Computed values

Q: What does r2SCAN meta-GGA give for Ti2VO6 in Pnnm?
A: The magnetic moment per atom is 0.11 μB/atom.

Q: What does DFT (PBEsol) give for the (001) face of NiVO4 in C2/m (6.0 Å thick film)?
A: The magnetic moment per atom is 0.19 μB/atom.